When Ba2CrNpO6 (Fm-3m) is calculated with r2SCAN+U, the abs(CQ) for Cr is 0.462 MHz, the highest Cr NQR frequency is 0.231 MHz, the main component Vzz of the EFG tensor at O is 3.46 ×10²¹ V/m², the EFG asymmetry parameter η at the O site is 0.27, the abs(CQ) for O is 2.14 MHz and the highest O NQR frequency is 0.634 MHz.